Simulation summary

When monoclinic GeSi3O8 (C2/m, monoclinic) (+2% isotropic strain within the (100) plane) is calculated with HSE06@PBE, the theoretical band gap is 5.51 eV.